Q: What does harmonic transition-state theory on optB88-vdW//rev-vdW-DF2 give for the reaction CO* → C* + O* on Co/Si-terminated CoSi(100) precovered with 3.4 CO per nm² (1.17 nm² cell) (remark: the same calculation in rev-vdW-DF2 missed its lab check on clean surfaces' barriers; the surface itself rearranges)?
A: The log10 kb (s⁻¹ per site, unit coverages) at 300 °C is 0.9.